First-principles data

- CsAgI2 (space group P4/nmm), on the lattice of CsAgBr2: hybrid DFT (HSE06) calculated band gap 2.10 eV
- Ti2Re (space group P-3m1): DFT (LDA) density of states within about 0.2 eV of the Fermi energy 1.045 states/eV per atom, ⟨vF⟩ 3.049 10⁵ m/s
- V2MoCr (space group F-43m): HSE12s (remark: without LO-TO splitting) highest phonon wavenumber at q = 0 (without LO–TO splitting) 334 cm^-1
- Cs3Au2I (space group Immm): MACE-MPA-0 (machine-learned potential) average volume per atom 52.9 Å^3/atom